compound & symmetry & system & theory & calculated largest energy gap near the Fermi level [eV] & calculated energy separation between the highest filled and lowest empty states [eV] \\
\hline
LaCoH6 & R-3m & Zr_{La}, 1 out of 4 & DD-r²SCANH & 1.804 & 0.000 \\